According to HSE06-D3(BJ)//r2SCAN+rVV10, the etch step *AlF + *O + HF(g) + HF(g) → *AlF-F + *O-H + HF(g), where F is shared with Al (HF splitting its H-F bond over AlF and O, with a second HF as the proton's relay) on α-Al2O3(1-102) fluorinated to 8.2 terminal F and 8.2 bridging F per nm² (at a site with one Al that starts bonded to O at 1.83, O at 1.85, O at 1.88, O at 1.94, O at 2.00 and F at 1.93 Å, 1.22 nm² cell) (remark: not checked against measurements; a barrierless path may exist; a higher saddle may lie on the way; the barrier may be largely the molecule's release from another site; the saddle covers only a later part of the step; the surface is metastable, as it has a lower form) has a forward barrier from the adsorbed state of 2.61 eV and a barrier height relative to the separated reactants of 0.58 eV. According to HSE06 on r2SCAN geometries, an O atom (bonded to 2 In and 1 Ga; 3.99 Å from the defect) at an O vacancy holding one H (charge -1; as H on metal; the missing O was bonded to 1 In, 1 Ga and 1 Zn; nearest metals Ga at 1.5 Å, In at 1.8 Å, Zn at 2.1 Å, In at 3.6 Å and In at 3.6 Å) in amorphous multicomponent oxide with In, Ga and Zn cations in a mole ratio of 2:1:1 (remark: such values missed their lab check; a learned potential made the glass; it may ionize in a larger cell; metals trap two of the electrons, and in HSE06 such forms are almost never as stable as charge +1) has a ¹⁷O quadrupole coupling constant (C_Q) of 5.35 MHz. At the PW6B95-D3(BJ)//ωB97X-D3(BJ) level, the reactant complex of the gas-phase protolysis AlH(CH3)2 + CH3C(O)OH → Al(CH3C(O)O)(CH3)2 + H2 (singlet) (remark: not checked against measurements) shows an enthalpy minus the summed enthalpies of the isolated reactants, all at 298 K of -113.1 kJ mol⁻¹. At the PBEsol on HSE06 geometries level, the S-Cu pair (S_{O}–Cu_{Zn}) in ZnO (charge 0, spin 1/2, about Cs symmetry, nucleus: O with 4 Zn at 1.96 to 1.98 Å, 5.33 Å from the atom with the most spin, mean of 2 alike) shows a ¹⁷O isotropic hyperfine coupling constant of -5.24 MHz, a ¹⁷O dipolar hyperfine coupling T (A∥ = a_iso + 2T) of -1.62 MHz, a ¹⁷O quadrupolar coupling constant CQ of 0.62 MHz and a Voronoi atomic spin population ρ of 0.010 electrons. According to r2SCAN+rVV10, the reaction Mg-O + NH3 → Mg-NH2 + H-O of one molecule with one Mg-O bond in amorphous CaMgSi2O6 (at one 2.1 Å bond picked for a low transition state, with the attacked Mg bonded to 5 O, and the leaving O to 1 Si, 2 Mg and 1 Ca at angles of 94°, 96° and 163° to the bond, at the transition state) (remark: a learned potential made the glass; other bonds change too) has a Bader charge on the attacked Mg atom of 1.68 e, an atoms-in-molecules (AIM) net charge of the leaving oxygen of -1.53 e, a net atomic charge of the molecule's N from Bader analysis of -1.54 e and an AIM charge on the hydrogen atom being transferred of 0.59 e. At the r2SCAN+rVV10 level, a surface O atom (bonded to H and 3 Hf; 3.5 Å below the adsorbate-free surface's top heavy atom) beside reacted HCOOH (split into CHO2 (on Hf) and H (on O)) on non-crystalline HfO2 carrying 6.7 fluorine atoms per nm² of surface (surface concentration Γ = 0.84 nm⁻²) (remark: one small patch, and a learned potential made the glass; the surface is metastable, as it has a lower form; other products may be lower) shows a bonded O–H distance of 0.97 angstrom, a shortest O-Hf bond distance of 2.21 angstrom and a longest O-Hf bond distance of 2.33 angstrom. According to RPBE on r2SCAN geometries, Ir migration by the vacancy mechanism in VN in P-6m2 (on V's site, paired with a vacancy of V) (remark: not checked against measurements) has a vacancy–solute binding energy, positive for attraction of 0.77 eV. At the r2SCAN+rVV10 level, a C atom (bonded to 3 H and N; one of 2 alike) of intact adsorbed SiH3(NMe2) on clean TiN(100) (surface concentration Γ = 0.86 nm⁻²) shows a shortest C-H bond distance of 1.09 angstrom, a longest C-H bond distance of 1.10 angstrom, a bonded C–N distance of 1.47 angstrom and a vertical distance above the highest heavy atom of the adsorbate-free surface of 3.0 angstrom. At the r2SCAN meta-GGA level, an O atom (bonded to 1 Ga and 2 Zn; to 1 Ga and 3 Zn without the defect; 2.95 Å from the defect) at an O vacancy (charge +2; the missing O was bonded to 2 Ga and 1 Zn; nearest metals Zn at 2.4 Å, Ga at 2.5 Å, Ga at 2.8 Å, Ga at 2.9 Å and Zn at 3.3 Å) in amorphous Ga-Zn mixed oxide with a molar Ga-to-Zn ratio of 2:1 (remark: such values missed their lab check; a learned potential made the glass) shows a ¹⁷O quadrupole coupling constant (C_Q) of 4.81 MHz and an asymmetry parameter of the nuclear quadrupole interaction of 0.48. At the r2SCAN meta-GGA level, the La-Al pair (La_{Hf}–Al_{Zr}) in HfZrO4 in Pc (polar orthorhombic phase, Hf and Zr in alternate (001) planes, charge -2, atom: Hf with 7 O at 1.99 to 2.31 Å, 3.8 Å from the defect) shows a ground-state Bader charge of Hf of 2.62 e and a Bader charge difference Δq of Hf (defective minus pristine crystal) of -0.04 e. At the r2SCAN ΔSCF level, an O atom (neighbours In at 2.03 Å (which has 5 O), In at 2.08 Å (3 O), In at 2.09 Å (5 O); 2.55 Å from the defect) at an O vacancy (charge 0; the missing O was bonded to 3 In; nearest metals In at 1.5 Å, In at 2.2 Å, In at 2.6 Å, In at 3.5 Å and Zn at 3.5 Å) in amorphous multicomponent oxide with In, Ga and Zn cations in a mole ratio of 5:1:6 (remark: not checked against measurements; a learned potential made the glass; includes a lasting rearrangement of the glass) shows a core-electron binding energy shift ΔCEBE of O 1s from the O mean in the defect-free film of -0.32 eV. At the optB88-vdW//rev-vdW-DF2 level, Al(CH3CH(CH2)CH3)3 adsorbed on Al-terminated θ-CuAl2(001) precovered with 5.5 I per nm² (surface cell area 1.83 nm²) (remark: the same calculation in rev-vdW-DF2 missed its lab check on clean surfaces; it may split as it lands; the search may have missed a lower arrangement of the layer) shows a binding energy to the surface (negative if bound) of -1.13 eV. According to B3LYP-D4/C-PCM, the second transition state for W–O bond cleavage in WO2(OH)-OWO2OH (WO3 cluster model) by HF in aqueous solution (6 further explicit waters, etchant at 1 mol/L, a path on which the metal first binds the new group; at this point: H transfer) has a W–O_LG distance (LG: leaving group) of 2.158 angstrom and a magnitude of the imaginary frequency ν‡ of 659 cm-1. According to HSE06 on r2SCAN geometries, a Ga atom (bonded to 5 O at 1.87 to 2.00 Å) in amorphous In-Ga mixed oxide with a molar In-to-Ga ratio of 3:1 (pristine structure from quench run 8) (remark: such values missed their lab check; a learned potential made the glass) has a C_Q(⁷¹Ga) of 23.7 MHz. At the RPBE on rescaled r2SCAN geometries level, a single N atom inserted into amorphous TiSi (in one cell, at the most stable site, with nearby atoms Si 1.86, Ti 2.00, Ti 2.09, Ti 2.14, Ti 2.17, Ti 2.45 Å away, without zero-point energy) (remark: not checked against measurements; a learned potential made the glass) shows a solution energy per atom at the most stable site relative to N2 gas of -1.42 eV. According to rev-vdW-DF2, the band of the antisymmetric Mo-O stretch of O bonded to Mo (mixed with the bend of OH bonded to Si; one mode per cell) at the reacting site after the step O-H* + MoO2Cl2 → O-MoO2Cl* + HCl on OH–Si(111) with one OH on every atop site (cell area 1.2 nm²) (remark: not checked against measurements; an idealized termination; the product may have lower forms) has an absolute IR intensity A per cell (E-field perpendicular to the surface) of 1.7 km/mol. At the harmonic transition-state theory on optB88-vdW//rev-vdW-DF2 level, the dissociation of adsorbed SiH3CH3 into adsorbed CH3 and SiH3 on Si-terminated NiSi2(111) with 9.5 preadsorbed Cl atoms per nm² (surface cell area 1.15 nm²) (remark: the same calculation in rev-vdW-DF2 missed its lab check on clean surfaces' barriers; the surface itself rearranges; the barrier may be too high, as the path starts above the reactants' lowest state; the layer rearranges into a higher form than its reference, and a lower one may exist) shows a 200 °C forward rate constant, log10(k/s⁻¹) of -21.4, a 300 °C forward rate constant, log10(k/s⁻¹) of -15.8 and a 400 °C forward rate constant, log10(k/s⁻¹) of -11.9. At the r2SCAN+rVV10 level, a ferroelectric Pca2_1 HfO2(001) film sandwiched between Hf-terminated HfN(111) electrodes under short-circuit conditions (thickness 8 cation planes, NaCl-type HfN strained to the film, abrupt single-domain model, cubic fluorite as the polarization reference, plane index starting at the interface that P points away from) (remark: not checked against measurements; the electrode is strained by up to 5.8%) shows a mean cation Bader charge q_Bader in cation plane 1 of 2.30 e, a mean cation Bader charge q_Bader in cation plane 2 of 2.65 e, a mean cation Bader charge q_Bader in cation plane 3 of 2.65 e, a mean cation Bader charge q_Bader in cation plane 4 of 2.65 e, a mean cation Bader charge q_Bader in cation plane 5 of 2.66 e and a mean cation Bader charge q_Bader in cation plane 6 of 2.66 e. At the r2SCAN ΔSCF level, a Zn atom (neighbours O at 1.91, 2.03 and 2.05 Å; H at 1.66 Å; nearest metal Zn at 2.55 Å; 1.66 Å from the defect) at an O vacancy holding two H (charge 0; as two H on metals; the missing O was bonded to 1 Ga and 3 Zn; nearest metals Ga at 1.7 Å, Zn at 2.2 Å, Zn at 2.4 Å, Zn at 2.5 Å and Zn at 3.3 Å) in amorphous Ga-Zn mixed oxide with a molar Ga-to-Zn ratio of 1:2 (remark: not checked against measurements; a learned potential made the glass; includes a lasting rearrangement of the glass) shows a core-electron binding energy shift ΔCEBE of Zn 2p from the Zn mean in the defect-free film of 0.33 eV. According to DD-r2SCAN, Ta on Sn's site next to a vacancy of Sn in rutile SnO2 in P42/mnm (in its lowest form at each charge) (remark: not checked against measurements) has a (2-/3-) thermodynamic transition level above the valence band edge of 2.82 eV, a pressure coefficient of ε(-2/-3) − EV of 7 meV/GPa and a d[EC − ε(-2/-3)]/dP of 46 meV/GPa. At the RPBE at r2SCAN's lattice level, the vacancy-O pair (V_{N}–O_{N}) in AlN (charge -1, Cs symmetry, atom: the defect's O, with 3 Al as neighbours) shows an Einstein wavenumber ν̃_E in the stiffest direction with the remaining atoms held fixed of 588 cm-1. At the B3LYP-D4/C-PCM level, TS2 of aqueous Si-N scission by OH⁻ (silicon nitride modeled as the cluster SiF3-NHSiH3) (4 further explicit waters, etchant at 1 mol/L, associative path; at this point: H transfer) shows a Si–N_LG distance (LG: leaving group) of 1.894 angstrom and a magnitude of the imaginary frequency ν‡ of 839 cm-1. According to HSE06 hybrid DFT, a substitutional As impurity at the Se site (As_{Se}) in rock-salt PbSe in Fm-3m has a shortest As–Pb bond length, q = -1 of 2.94 angstrom and an As off-site displacement, q = -1 of 0.01 angstrom. At the rev-vdW-DF2 level, atomic H adsorbed on Si-terminated Mo3Si(110) precovered with 17.7 Si per nm² (1.35 nm² cell) (remark: this method missed its lab check on clean surfaces; the surface itself rearranges; the layer rearranges into a lower form than its reference; the search may have missed a lower arrangement of the layer) shows an E_f [reference species: H2(g)] of -0.36 eV and a shift in adsorption energy vs. the clean surface (positive if weaker) of -0.27 eV.